Simulation summary

| Crystal | Symmetry | System | Theory | Remark | Result |
|---|---|---|---|---|---|
| α-cristobalite SiO2(101) with 4.9 single silanols per nm² | - | band of the bend of OH bonded to Si (mixed with the rock of CH3 bonded to C; antisymmetric N-C stretch of CH2 bonded to C and N; the higher in wavenumber of 2 such; one mode per cell) at the reacting site after the step O-SiMe3* + SiH2(NEt2)2 → O-SiH2(NEt2)* + SiMe3(NEt2) (earlier: SiMe3(NMe2) binds at O-H and loses NMe2 as HNMe2), 1.6 nm² cell | rev-vdW-DF2 | such values missed their lab check in r2SCAN+rVV10; the product may have lower forms | harmonic frequency 1057 cm⁻¹ |
| bare (0001) surface of β-Si3N4 | - | band of the rock of CH3 bonded to Si (the highest in wavenumber of 3 such; one mode per cell) at the reacting site after the step SiMe3(NMe2) → SiMe3* + NMe2*, A_cell = 1.5 nm² | r2SCAN+rVV10 | such values missed their lab check in r2SCAN+rVV10; the product may have lower forms | harmonic frequency 880 cm⁻¹ |
| wurtzite GaN | - | Si–N defect pair (Si(Ga)–N(i)), charge +1, Cs symmetry, local vibrational mode: the 3rd highest of 11, mainly a stretch of N-Si | RPBE at r2SCAN's lattice | - | harmonic vibrational frequency 826 cm⁻¹ |
| a-InGaZnO4 (6.9 OH/nm²) | - | band of the umbrella of CH3 bonded to Al (one mode per cell) at the reacting site after the step O-H* + O-AlMe2* → (O)2AlMe* + CH4 (earlier: AlMe3 monomer binds at O-H and loses Me as CH4), A_cell = 1.2 nm² | r2SCAN+rVV10 | such values missed their lab check in r2SCAN+rVV10; one small patch, and a learned potential made the glass; noisy force constants; the product may have lower forms | harmonic frequency 1210 cm⁻¹; vibrational wavenumber in the harmonic approximation with hydrogen exchanged for deuterium 954 cm⁻¹ |
| monoclinic HfO2 | No. 14 | Ba–S defect pair (BaHf–SO), charge +4, at a 3-fold site of O, C1 symmetry, local vibrational mode: the highest of 3, mainly a stretch of O-S | PBEsol at r2SCAN's lattice | its lab check passed, but had no case like this | harmonic vibrational frequency 909 cm⁻¹ |
| (NH2 + H)/Si(100)-(2×1) with one pair on every dimer and all pairs oriented alike along the row | - | band of the skeletal bend at N bonded to two C and Hf (mixed with the skeletal bend at Hf bonded to five N; 3 modes per cell) at the reacting site after the step N-H* + Hf(NEtMe)4 → N-Hf(NEtMe)3* + HNEtMe, A_cell = 1.2 nm² | r2SCAN+rVV10 | the product may have lower forms | intensity-weighted ⟨ν̃_harm⟩ 427 cm⁻¹; vibrational wavenumber in the harmonic approximation with hydrogen exchanged for deuterium 382 cm⁻¹ |
| wurtzite AlN | - | Ga–H defect pair (Ga(Al)–H(i)), charge -1, Cs symmetry, local vibrational mode: the highest of 3 | PBEsol at r2SCAN's lattice | - | harmonic vibrational frequency 1643 cm⁻¹ |
| bare Mo(110) | - | band of the twist of CH2 bonded to two Mo and O (one mode per cell) at the reacting site after the step OMe* → H2C=O* + H* (earlier: OMe is adsorbed alone), 1.1 nm² cell | rev-vdW-DF2 | such values missed their lab check in r2SCAN+rVV10; the product may have lower forms | harmonic frequency 1060 cm⁻¹ |